Calculated properties

- solute O atom at the coincidence boundary between the (0001) faces of Ru and Ti, most stable site, one solute atom per 1.01 nm², matched at 16:13 surface cells, rotated by 13.9°, Ti strained by 2.2% and 2.2%: r²SCAN (remark: an idealized interface, with no sites tried inside the Ti; a lower structure may exist) nearest Ti neighbour distance from the O solute 1.90 Å, oxygen solute atomic volume from Voronoi analysis 11.0 Å3
- interstitial O atom at the TiN(111)/C54-TiSi2(001) coincidence interface with Ti termination on the TiN side, most stable site, one solute atom per 1.38 nm², matched at 7:19 surface cells, rotated by 4.2°, TiN strained by -3.1% and -3.6%, with a the shortest axis and c the longest: r²SCAN (remark: an idealized interface, with no sites tried inside the TiN; may not be fully relaxed; the host has moments that may be an artifact; the interface was relaxed in a higher electronic state) nearest Ti neighbour distance from the O solute 1.93 Å, nearest Si neighbour distance from the O solute 2.29 Å, Bader charge of solute O -1.37 e, Hirshfeld magnetic moment on the O solute atom 0.00 Bohr magnetons, oxygen solute atomic volume from Voronoi analysis 9.9 Å3